Simulation summary

r2SCAN meta-GGA run on antiperovskite PdMn3N (#221) finished: mean onsite force constant of the manganese atoms = 162 N/m, mean onsite force constant of the palladium atoms = 90 N/m, mean onsite force constant of the nitrogen atoms = 211 N/m
r2SCAN+rVV10 run on caesium triiodide (#62) finished: mean onsite force constant of the cesium atoms = 25 N/m, mean onsite force constant of the iodine atoms = 45 N/m
r2SCAN+U+rVV10 run on titanium(III) oxybromide (#59) finished: mean onsite force constant of the titanium atoms = 228 N/m, mean onsite force constant of the oxygen atoms = 190 N/m, mean onsite force constant of the bromine atoms = 88 N/m
r2SCAN meta-GGA run on KAlC2O6 (#148) finished: mean onsite force constant of the potassium atoms = 50 N/m, mean onsite force constant of the aluminum atoms = 302 N/m, mean onsite force constant of the carbon atoms = 926 N/m, mean onsite force constant of the oxygen atoms = 431 N/m